Computed values

sinoite (Si2N2O), Bi substituting for Si, charge -2, spin 1/2, about C1 symmetry, nucleus: Bi with 1 O at 2.08 Å and 1 N at 2.24 Å, part of the defect and with the most spin | HSE06 (remark: this charge is never the stable one) | Voronoi spin population of the atom: 0.546 electrons | s-orbital spin population in the atom's PAW sphere: 0.001 electrons | site-projected net spin of p character (PAW sphere): 0.382 electrons | integrated d spin density inside the atomic PAW sphere: 0.008 electrons
perovskite-type PbTiO3, (110) film at -2% biaxial strain, space group Pm, pseudocubic axes a ≤ b | PBEsol on r²SCAN+rVV10 geometries (remark: this method missed its lab check) | a-axis high-frequency permittivity ε∞: 7.63 | optical dielectric constant along the b axis: 7.17 | optical permittivity ε∞ along c: 7.61
clean (11-20) surface of the 4H polytype of SiC, surface C atom (bonded to H and 3 Si; level with the adsorbate-free surface's top heavy atom) beside reacted HCl (split into Cl (on Si) and H (on C)), coverage 0.93 per nm² | PBEsol ΔSCF on r²SCAN+rVV10 geometries (remark: other products may be lower) | C 1s core ionization energy (relative to the vacuum level of the surface with no adsorbate, calibrated using one experimental peak): 288.97 eV | C 1s core-level shift with respect to the substrate line: 0.87 eV
SiH3I adsorbed on the Si-terminated Mo5Si3(110) surface | optB88-vdW//rev-vdW-DF2 (remark: the same calculation in rev-vdW-DF2 missed its lab check; some starts fell apart, so it may be short-lived) | E_ads (negative if bound): -1.30 eV | formation energy relative to SiH4(g), HI(g) and H2(g): -1.97 eV
gas-phase dissociative ionization e⁻ + Hf(NMe2)3(OSiH3) → Hf(NMe2)3 + SiH3O⁺ (rearranged) + 2 e⁻ | r²SCAN-D4//ωB97X-D3(BJ) (remark: not checked against measurements) | 0 K thermochemical limit for the reaction: 12.35 eV
ZrSiO4 (space group I41/amd, tetragonal), F–Y defect pair (F_O–Y_Zr), charge +1, spin 1/2, about C1 symmetry, nucleus: Si with 4 O at 1.62 to 1.66 Å, 3.03 Å from the atom with the most spin | r²SCAN on HSE06 geometries | Voronoi spin population of the atom: -0.005 electrons
clean Si(001)-2x1 with its in-plane lattice constant changed by +1.5%, neutral Te atom on Si's site, 2.44 nm² cell | RPBE//r²SCAN+rVV10 (remark: r2SCAN+rVV10 missed its lab check; includes a rearrangement of the surface; may include the trapping of the dopant's carrier) | energy of the atom in the outermost layer relative to the ninth layer: -3.13 eV | layer-9-to-layer-4 segregation energy, beneath-dimer-row position, negative values favour segregation: -1.38 eV
tungsten nitride W2N (space group I41/amd, tetragonal), unsupported Ø 0.55 nm nanowire with [110] axial orientation, made, 12 atoms per repeat, as W8N4, 300 K, current along the wire | RPBE on rescaled r²SCAN geometries (remark: not checked against measurements; partly reconstructed from the ideal cut; functionals differ widely on its moments; its moments gain little, and may vanish with more k-points) | ballistic-limit conductance (chemical potential shift Δμ = -0.2 eV): 0.821 G₀ | ballistic-limit conductance (chemical potential shift Δμ = -0.1 eV): 0.761 G₀ | ballistic-limit conductance (chemical potential shift Δμ = +0.1 eV): 1.00 G₀ | ballistic-limit conductance (chemical potential shift Δμ = +0.2 eV): 0.666 G₀